Simulation summary

Task: estimate the the Bethe-Salpeter equation for an X-ray absorption spectrum (on r²SCAN's bands) result for orthorhombic CsVO3 (cesium metavanadate) (Pbcm, orthorhombic) (remark: at one of O's 3 sites).
Answer: cross-section at the first peak of the O K edge by the Bethe-Salpeter equation 1.87 Mb

Task: estimate the the Bethe-Salpeter equation for an X-ray absorption spectrum (on r²SCAN's bands) result for Sr7W4O19 (C2/m) (remark: at one of O's 7 sites).
Answer: cross-section at the first peak of the O K edge by the Bethe-Salpeter equation 1.59 Mb

Q: What does the Bethe-Salpeter equation for an X-ray absorption spectrum (on r²SCAN's bands) give for monoclinic Na2C2O4 (sodium oxalate) (P2_1/c, monoclinic) (remark: at one of O's 2 sites)?
A: The cross-section at the first peak of the O K edge by the Bethe-Salpeter equation is 2.25 Mb.

Task: estimate the the Bethe-Salpeter equation for an X-ray absorption spectrum (on r²SCAN's bands) result for rhombohedral yttrium oxyfluoride (R-3m, rhombohedral).
Answer: cross-section at the first peak of the O K edge by the Bethe-Salpeter equation 1.95 Mb

Task: estimate the the Bethe-Salpeter equation for an X-ray absorption spectrum (on r²SCAN's bands) result for triclinic Cd1 Ge2 O5 (P-1, triclinic) (remark: at one of O's 5 sites).
Answer: cross-section at the first peak of the O K edge by the Bethe-Salpeter equation 2.39 Mb

Q: What does the Bethe-Salpeter equation for an X-ray absorption spectrum (on r²SCAN's bands) give for tetragonal Na1 O1 Rb1 (P4/nmm, tetragonal)?
A: The cross-section at the first peak of the O K edge by the Bethe-Salpeter equation is 2.03 Mb.

Q: What does the Bethe-Salpeter equation for an X-ray absorption spectrum (on r²SCAN's bands) give for delafossite LuAgO2?
A: The cross-section at the first peak of the O K edge by the Bethe-Salpeter equation is 1.24 Mb.

Task: estimate the the Bethe-Salpeter equation for an X-ray absorption spectrum (on r²SCAN's bands) result for keatite (SiO2) (P43212) (remark: at one of O's 3 sites).
Answer: cross-section at the first peak of the O K edge by the Bethe-Salpeter equation 2.65 Mb